DFT results

r2SCAN+rVV10 predicts that the fcc Au(110)/hexagonal Hf5Si3(10-11) interface, lattice match 2 has a work of separation of 3.70 J/m², a shortest distance across of 2.41 Å and a contact potential of 1.37 eV. r2SCAN+rVV10 gives the bcc W(110)/rhombohedral Ni3Se2(10-11) interface, lattice match 2 a work of separation of 2.95 J/m², a shortest distance across of 2.45 Å and a contact potential of 0.211 eV. r2SCAN+rVV10 predicts that the Au(001)/TeO2(101) interface (remark: this method failed a lab check: a work of adhesion's change between two substrates) has a work of separation of 0.600 J/m², a work of adhesion (at most twice the metal's surface energy) of 0.602 J/m² and a contact angle of 125 degrees. r2SCAN+rVV10 predicts that the cubic MgAl2O4(110)/monoclinic BiScO3(010) interface has a work of separation of 2.09 J/m² and a shortest distance across of 1.85 Å. r2SCAN+rVV10 gives the orthorhombic LaRh(111)/tetragonal CdSnAs2(110) interface (remark: this method failed a lab check: work of separation) a work of separation of 1.96 J/m². r2SCAN+rVV10 predicts that the hexagonal AlN(11-20)/rhombohedral Cs2O(0001) interface has a work of separation of 0.292 J/m², a shortest distance across of 3.37 Å and an interface dipole of 0.939 eV. r2SCAN+rVV10 predicts that Ia-3 Sc2O3(100) on Pa-3 MgTe2(100) has a work of separation of 0.971 J/m², a shortest distance across of 1.89 Å and an interface dipole of 0.0959 eV. r2SCAN+rVV10 predicts that the cubic CuCl(110)/tetragonal CuAlS2(110) interface has a work of separation of 0.913 J/m², a shortest distance across of 2.16 Å and an interface dipole of -0.615 eV. r2SCAN+rVV10 predicts that the rock-salt NaI(100)/tetragonal RbN3(001) interface has a work of separation of 0.371 J/m², a shortest distance across of 2.52 Å and an interface dipole of -0.00690 eV. r2SCAN+rVV10 gives the trigonal SnS2(0001)/trigonal Tm2O2S(0001) interface a work of separation of 0.521 J/m², a shortest distance across of 3.08 Å and an interface dipole of -0.224 eV. r2SCAN+rVV10 gives P42/mnm IrO2(110) on Fm-3m LaMg3(111), fit 3 a work of separation of 4.66 J/m², a shortest distance across of 1.96 Å and a contact potential of 3.64 eV. r2SCAN+rVV10 predicts that the fcc Au(100)/orthorhombic PbCl2(100) interface, lattice match 3 (remark: this method failed a lab check: work of separation) has a work of separation of 0.427 J/m².